Simulation summary

r2SCAN gives the (103) surface plane of cubic Hg12Mg3RuS16 (space group I-43m) (remark: perhaps lowered by a distortion) a surface energy per unit area of 0.34 J/m^2.
r2SCAN predicts that the (11-20) surface plane of rhombohedral InPSZn (space group R3m) has a surface energy per unit area of 0.54 J/m^2.
r²SCAN+rVV10 predicts that the (011) surface of CsSrAsTe3 (space group P21/c) has a surface energy per unit area of 0.33 J/m^2.
r2SCAN predicts that the (01-12) surface plane of rhombohedral C2TaTi3 (space group R-3m) has a surface energy per unit area of 2.09 J/m^2.
r2SCAN predicts that the (010) surface plane of orthorhombic B2IrMo2 (space group Pnnm) has a surface energy per unit area of 2.87 J/m^2.
r2SCAN predicts that the (111) surface plane of tetragonal B4Ce (space group P4/mbm) has a surface energy per unit area of 2.13 J/m^2.
r²SCAN+rVV10 gives the (14-50) surface of Th3Pd4 (space group R-3) a surface energy per unit area of 1.47 J/m^2.
r2SCAN gives the (116) surface plane of chalcopyrite BeGeP2 a surface energy per unit area of 1.23 J/m^2.
r2SCAN predicts that the (011) surface of DyMnOs (space group Cmcm) has a surface energy per unit area of 1.85 J/m^2.
r2SCAN gives the (101) surface of defect chalcopyrite ZnGa2Te4 (space group I-4) a surface energy per unit area of 0.37 J/m^2.
r2SCAN predicts that the (100) surface of ZnAl2Te4 (space group I-4) has a surface energy per unit area of 0.43 J/m^2.
r²SCAN+rVV10 predicts that the (10-12) surface plane of hexagonal CaGa5 (space group P6/mmm) has a surface energy per unit area of 0.63 J/m^2.
PBEsol gives the (10-12) surface of Nb5Si3 (space group P63/mcm) a surface energy per unit area of 2.15 J/m^2.
r2SCAN gives the (10-13) surface plane of hexagonal TeY2Zn2 (space group P-6m2) a surface energy per unit area of 0.99 J/m^2.
r2SCAN predicts that the (11-1) surface plane of monoclinic Ge2HfO6 (space group C2/c) has a surface energy per unit area of 0.88 J/m^2.
r²SCAN+rVV10 gives the (001) surface plane of orthorhombic GeNbPd (space group Pnma) a surface energy per unit area of 2.29 J/m^2.
r2SCAN gives the (10-10) surface plane of AlC3Nb4 MAX phase a surface energy per unit area of 2.11 J/m^2.
r²SCAN+rVV10 gives the (100) surface plane of monoclinic Na2Se3Sn (space group Cc) (remark: may be polar) a surface energy per unit area of 0.38 J/m^2.
r²SCAN+rVV10 gives the (0001) surface plane of rhombohedral S2Ti (space group R-3m) a surface energy per unit area of 0.11 J/m^2.
r2SCAN gives the (001) surface plane of monoclinic Ca3MgO8Sn2 (space group C2/c) a surface energy per unit area of 1.11 J/m^2.
r2SCAN predicts that the (101) surface plane of tetragonal Ag2AlInSe4 (space group I-4) has a surface energy per unit area of 0.35 J/m^2.
r2SCAN gives the (01-12) surface plane of rhombohedral Al2C2NTi5 (space group R-3m) a surface energy per unit area of 2.00 J/m^2.
r2SCAN gives the (111) surface plane of double perovskite IrLa2MgO6 a surface energy per unit area of 1.40 J/m^2.
r²SCAN+rVV10 gives the (33-1) surface plane of monoclinic As3Ga2In (space group Cc) a surface energy per unit area of 0.78 J/m^2.